{"compound": "the reaction Ni(acac)2(g) + 4/3 Al(CH3)3(g) → Ni(s) + 4/3 Al(acac)(CH3)2(g) + 2/3 CH3C(CH2)OH(g) + 7/6 C2H4(g) + 1/3 CO2(g)", "system": "acac: acetylacetonate", "method": "ωB97M(2) with measured sublimation enthalpies", "remark": "the same calculation in ωB97M-V missed its lab check", "reaction enthalpy at 298 K [eV]": -1.65}
{"compound": "reaction 4 Al(CH3)3(g) + 1/2 [ScI3]2(g) → Al3Sc(s) + AlI3(g) + 6 C2H6(g)", "method": "CCSD(T) with measured sublimation enthalpies and rev-vdW-DF2's formation energy of the solid", "reaction enthalpy at 298 K [eV]": -2.66}
{"compound": "the reaction Pt(acac)2(g) + 23 O3(g) → Pt(s) + 10 CO2(g) + 23 O2(g) + 7 H2O(g)", "system": "acac: acetylacetonate", "method": "ωB97M(2) with measured sublimation enthalpies", "remark": "the same calculation in ωB97M-V missed its lab check", "reaction enthalpy at 298 K [eV]": -93.56}
{"compound": "the reaction MoI4(g) + 4 SiH3N(CH3)2(g) → MoSi2(s) + 4 CH3NCH2(g) + 2 SiI2(g) + 8 H2(g)", "method": "CCSD(T) with measured sublimation enthalpies and rev-vdW-DF2's formation energy of the solid", "reaction enthalpy at 298 K [eV]": 3.84}
{"compound": "reaction MoO2(acac)2(g) + 1/2 CH3OH(g) → Mo(s) + 13/2 CO(g) + 4 CH4(g)", "system": "acac: acetylacetonate", "method": "CCSD(T) with measured sublimation enthalpies", "reaction enthalpy at 298 K [eV]": 2.88}
{"compound": "reaction Co(iPr-amd)2(g) + 2 SiH4(g) → CoSi2(s) + 4 CH3CCH(g) + 2 CH3CN(g) + 10 H2(g) + N2(g)", "system": "iPr-amd: N,N'-diisopropylacetamidinate", "method": "ωB97M(2) with measured sublimation enthalpies and rev-vdW-DF2's formation energy of the solid", "remark": "the same calculation in ωB97M-V missed its lab check", "reaction enthalpy at 298 K [eV]": 9.23}
{"compound": "reaction Ru(Me-amd)2(CO)2(g) + HCHO(g) → Ru(s) + 2 C2H2(g) + 4 HCN(g) + 3 CO(g) + 6 H2(g)", "system": "Me-amd: N,N'-dimethylacetamidinate", "method": "ωB97M(2) with measured sublimation enthalpies", "remark": "the same calculation in ωB97M-V missed its lab check", "reaction enthalpy at 298 K [eV]": 11.31}
{"compound": "the reaction ScCl3(g) + 7/2 Si2Cl6(g) → ScSi(s) + 6 SiCl4(g)", "method": "ωB97M(2) with measured sublimation enthalpies and rev-vdW-DF2's formation energy of the solid", "remark": "the same calculation in ωB97M-V missed its lab check", "reaction enthalpy at 298 K [eV]": -0.63}
{"compound": "overall reaction 4 TiF4(g) + 6 SiH2Cl2(g) → TiSi2(s) + 3 TiCl4(g) + 4 SiF4(g) + 6 H2(g)", "method": "CCSD(T) with measured sublimation enthalpies and rev-vdW-DF2's formation energy of the solid", "reaction enthalpy at 298 K [eV]": -7.16}
{"compound": "reaction Ir(hfac)(CO)2(g) + 5 NH3(g) → Ir(s) + 2 CO2(g) + 5 HCN(g) + 5/2 H2(g) + 6 HF(g)", "system": "hfac: hexafluoroacetylacetonate", "method": "CCSD(T) with measured sublimation enthalpies", "reaction enthalpy at 298 K [eV]": 3.71}
{"compound": "the reaction W(CO)6(g) + 18/5 CH3CH(CH3)OH(g) → W(s) + 24/5 CH3C(CH3)O(g) + 12/5 CO2(g)", "method": "ωB97M-V with measured sublimation enthalpies", "remark": "this method missed its lab check", "reaction enthalpy at 298 K [eV]": -1.35}
{"compound": "reaction Cu(hfac)(vtms)(g) + 7/2 [AlH(CH3)2]2(g) → CuAl2(s) + Al(hfac)(CH3)2(g) + 4 Al(CH3)3(g) + vtms(g) + 7/2 H2(g)", "system": "hfac: hexafluoroacetylacetonate, vtms: vinyltrimethylsilane, SiC5H12", "method": "ωB97M-V with measured sublimation enthalpies and rev-vdW-DF2's formation energy of the solid", "remark": "this method missed its lab check", "reaction enthalpy at 298 K [eV]": -0.39}
{"compound": "reaction 5 MoCl4(g) + 29/3 SiH3CH3(g) → Mo5Si3(s) + 20/3 SiCl3CH3(g) + 13 H2(g) + 3 CH4(g)", "method": "ωB97M-V with measured sublimation enthalpies and rev-vdW-DF2's formation energy of the solid", "remark": "this method missed its lab check", "reaction enthalpy at 298 K [eV]": -24.81}
{"compound": "net deposition reaction 5 Ti(N(CH3)2)4(gas) + 3 SiCl4(gas) = Ti5Si3(solid) + 20 CH3NCH2(gas) + 4 H2(gas) + 12 HCl(gas)", "method": "ωB97M-V with measured sublimation enthalpies and rev-vdW-DF2's formation energy of the solid", "remark": "this method missed its lab check", "reaction enthalpy at 298 K [eV]": 29.64}